{"formula": "a-SiO2 with CH3 bonded to surface Si at 4.1 groups/nm²", "case": "surface Si atom (bonded to 2 O and C, and to O of the adsorbate; 1.5 Å below the adsorbate-free surface's top heavy atom) beside adsorbed atomic O, coverage 0.69 per nm²", "xc": "HSE06 ΔSCF on r2SCAN+rVV10 geometries", "remark": "its lab check passed, but had no case like this; one small patch, and a learned potential made the glass; at best metastable, as a reacted form is lower; a bond of the surface opens", "Si 2p3/2 binding energy (referenced to the vacuum level of the adsorbate-free surface, calibrated to one measured line) [eV]": 107.43, "Si 2p3/2 core-level shift with respect to the substrate line [eV]": -0.67}